Q: What does PBEsol ΔSCF on r²SCAN+rVV10 geometries give for an O atom (bonded to C, and to Hf of the surface; accepting an H bond from O) of intact adsorbed acetylacetone (enol) on monoclinic HfO2(001) after fluorination, with 7.6 F atoms/nm² in bridge sites (surface concentration Γ = 0.95 nm⁻²) (remark: its lab check passed, but had no case like this; one of several forms of this termination; the surface is metastable, as it has a lower form)?
A: The O 1s core ionization energy (relative to the vacuum level of the surface with no adsorbate, calibrated using one experimental peak) is 538.34 eV and the O 1s CLS relative to the substrate component is 1.83 eV.